[r2SCAN+U+rVV10] BiCoGeO5 [Pm, #6]: largest local moment = 2.85 Bohr magnetons, saturation magnetisation μ_0M_s = 0.00 T, energy of the lowest non-ferromagnetic order relative to the ferromagnetic state = -198 meV per magnetic atom
[r2SCAN+U] AgCuFeCrO4 [P2/m, #10] (remark: the magnetic order is undecided): largest local moment = 3.98 Bohr magnetons, saturation magnetisation μ_0M_s = 0.25 T, energy of the lowest non-ferromagnetic order relative to the ferromagnetic state = -20 meV per magnetic atom
[r2SCAN] VCu2Au [P4/nmm, #129] (remark: the magnetic order is undecided): largest local moment = 0.81 Bohr magnetons, saturation magnetisation μ_0M_s = 0.00 T, absolute DOS spin polarization at EF = 0.00 %, energy of the lowest non-ferromagnetic order relative to the ferromagnetic state = -4 meV per magnetic atom
[r2SCAN+rVV10] NiCoMoS4 [C2]: largest local moment = 2.02 Bohr magnetons, saturation magnetisation μ_0M_s = 0.07 T, absolute DOS spin polarization at EF = 29 %, energy of the lowest non-ferromagnetic order relative to the ferromagnetic state = 5 meV per magnetic atom
[r2SCAN] Cu2WO6 [P42/mnm, #136]: largest local moment = 0.96 Bohr magnetons, saturation magnetisation μ_0M_s = 0.00 T, energy of the lowest non-ferromagnetic order relative to the ferromagnetic state = -105 meV per magnetic atom
[r2SCAN+rVV10] Cr2SiBi [P-6m2, #187]: largest local moment = 2.90 Bohr magnetons, saturation magnetisation μ_0M_s = 0.00 T, absolute DOS spin polarization at EF = 0.00 %, energy of the lowest non-ferromagnetic order relative to the ferromagnetic state = -138 meV per magnetic atom
[r2SCAN+U] Ba2Mn2Fe7GaO16 [P2, #3]: largest local moment = 4.23 Bohr magnetons, saturation magnetisation μ_0M_s = 0.00 T, energy of the lowest non-ferromagnetic order relative to the ferromagnetic state = -290 meV per magnetic atom
[r2SCAN+rVV10] RuIr2O7 [P21/c, #14]: largest local moment = 0.68 Bohr magnetons, saturation magnetisation μ_0M_s = 0.00 T, absolute DOS spin polarization at EF = 0.00 %, energy of the lowest non-ferromagnetic order relative to the ferromagnetic state = -22 meV per magnetic atom